Formula & Space group & System & Method & Density of states within about 0.2 eV of the Fermi level [states/eV per atom] \\
\hline
La₂CoSi & R3m & (112̄0) surface plane, 4.0 Å thick film & MVS & 0.868 \\
Sc₄CNO₂ & I4/mmm & (100) surface plane, 6.7 Å thick film & vdW-DF-C09 & 0.210 \\